crystal & symmetry & case & functional & remark & result \\
\hline
AlN & - & complex formed by the H interstitial and Zn incorporated on the Al sublattice, μ_tot(q = -1) = 1 μB, μ_tot(q = -2) = 0 μB & hybrid DFT (HSE06) & one charge is never the lowest (negative U); the pair isn't bound at some charges; from an extrapolated curve; such barriers missed their lab check, and real ones can be far lower & classical thermal barrier for hole capture from the 1D configuration-coordinate model, starting charge state -2 0.98 eV \\
dissociation of adsorbed CH2CC into adsorbed CHCC and H on the Co/Si-terminated CoSi2(110) surface & - & - & rev-vdW-DF2 & this method missed its lab check & Ea from the adsorbed reactant 0.68 eV \\
cubic BP & - & Ti interstitial, charge state +1, 3 unpaired electrons, free-carrier scattering neglected & r²SCAN + T-matrix and Boltzmann transport & this method missed its lab check on dopants that give free carriers; leaves out scattering by the defect's spin or reorientation & defect density required to reduce the lattice thermal conductivity by 10% at room temperature 3.8e+18 cm^-3; defect density required to reduce the lattice thermal conductivity by 50% at room temperature 5.2e+19 cm^-3 \\
substitutional P at the Si site 0.4 Å below the Sc-terminated ScSi(010) surface & - & lattice parameters c < a < b & RPBE on rescaled rev-vdW-DF2 geometries & the same calculation in rev-vdW-DF2 missed its lab check on pure metals; reference state: run without spin, though it may be magnetic & impurity segregation energy, E(this site) − E(same site type 5.4 Å deep) 0.08 eV \\
gaseous InMe3 & - & name: trimethylindium (TMIn) & binary-encounter-Bethe (BEB) theory on G0W0 levels//ωB97X-D3(BJ) & this method missed its lab check & maximum total electron-impact ionization cross section 14.7 Å² \\
indium gallium oxide (amorphous, 1 In per 1 Ga) & - & In atom (bonded to 6 O; to 5 O without the defect; 2.53 Å from the defect) at interstitial H (charge -1; as a hydroxyl; nearest metals In at 2.5 Å, In at 2.5 Å, In at 2.6 Å, In at 2.8 Å and Ga at 3.0 Å) & LAK on r²SCAN geometries & such values missed their lab check, which had only other elements; a learned potential made the glass; metals trap two of the electrons, and in HSE06 such forms are almost never as stable as charge +1; includes a lasting rearrangement of the glass & QCC C_Q for In-115 234 MHz \\
gaseous Cr(CO)5(OH2) & - & name: aquapentacarbonylchromium & PBE0-D3(BJ)//ωB97X-D3(BJ) & not checked against measurements & EA_ad (anion is a loosely bound fragment complex) 1.77 eV; anion VDE (anion is a weakly bound complex of fragments) 2.82 eV \\
hexagonal La2O3 & #164 & Cr incorporated on the La sublattice, spin-5/2 center with charge -2 and roughly C1 symmetry & hybrid DFT (HSE06) & this charge is never the stable one; the ground state is unsure & sum of Cr atomic spin populations 4.44 electrons; sum of La atomic spin populations 0.14 electrons; sum of O atomic spin populations 0.42 electrons \\
vacuum-separated HfO2 (111) slab containing 5 cation planes and constructed from the nonpolar orthorhombic structure (space group Pbcn) & - & 4.9 × 5.7 × 5.2 Å cell setting, -3% equibiaxial strain, adsorbate-free & one-shot HSE06 on r²SCAN+rVV10 orbitals and geometries & not checked against measurements; it may have no barrier to the lower form; only metastable & γ_surf (mean of both faces, relative to the equally strained crystal) 1.36 J/m2; ΔE vs. unstrained bulk m-phase (P21/c) 528.9 meV per cation \\
gaseous Pt(MeCp) & - & name: (methylcyclopentadienyl)platinum & binary-encounter-Bethe (BEB) theory on G0W0 levels//ωB97X-D3(BJ) & not checked against measurements & maximum total electron-impact ionization cross section 25.0 Å²; electron ionization (EI) cross-section peak energy 68 eV \\
InSb (F-43m) with Se on 3.12% of the Sb sites (4.5×10²⁰ cm⁻³) & - & periodic array of neutral dopants, at the undoped r2SCAN+rVV10 lattice, no spin-orbit coupling & LAK on r²SCAN geometries & the same calculation in HSE06 missed its lab check; the sampled k-points may miss some valleys & electron conductivity effective mass 0.179 m₀; intraband plasma frequency 1.86 eV \\
amorphous SiO2 with 4.1 OH/nm² & - & gain peak (mostly the O-H stretch of hydrogen-bonded OH bonded to Si; the higher in wavenumber of 2 such) in the infrared difference spectrum (after less before, reacting groups only, field normal to the surface, 20 cm-1 line width) of the step O-H* + SiMe3(NC4H8) → O-SiMe2(NC4H8)* + CH4, cell area 1.5 nm² & r²SCAN+rVV10 & such values missed their lab check in r2SCAN+rVV10; one small patch, and a learned potential made the glass; the product may have lower forms & harmonic frequency ω 3418 cm⁻¹ \\
acid dissociation [Au(SO4)(H2O)]⁻ ⇌ [Au(SO4)(OH)]²⁻ + H⁺ in aqueous solution & - & ligand, in any protonation state: sulfate & ωB97M-V/SMD//B3LYP-D4 with no outer waters and a literature proton hydration energy & this method missed its lab check; the method's mean absolute error on like measurements is 4.1 log units & pK_a at 25 °C 4.1; standard molar Gibbs energy of reaction at 25 °C 23.5 kJ/mol \\
MgO & - & complex formed by a missing O atom and Li incorporated on the Mg sublattice, charge +1, atom: O with 5 Mg at 2.03 to 2.13 Å and 1 Li at 2.15 Å, 2.1 Å from the defect & r²SCAN ΔSCF & such values missed their lab check & O 1s XPS chemical shift relative to the defect-free host 0.08 eV; O 1s BE shift due to initial-state effects, relative to the perfect lattice 0.18 eV; ΔEB(O 1s) due to final-state effects (vs. the pristine host) -0.10 eV \\
gaseous CoHCpBr(CO) & - & - & ωB97X-D3(BJ) & a species has a lower, rearranged form & electric dipole moment 5.36 D \\
the gas-phase protolysis Si(OCH3)4 + HI → SiI(OCH3)3 + CH3OH & - & - & transition-state theory with Eckart tunneling on PW6B95-D3(BJ)//ωB97X-D3(BJ) & the same calculation in ωB97M-V missed its lab check on rates & log10 rate constant (cm3 molecule-1 s-1, 100 °C, high-P limit) -25.0; log10 rate constant (cm3 molecule-1 s-1, 200 °C, high-P limit) -22.6; log10 rate constant (cm3 molecule-1 s-1, 300 °C, high-P limit) -21.0; log10 rate constant (cm3 molecule-1 s-1, 400 °C, high-P limit) -19.9 \\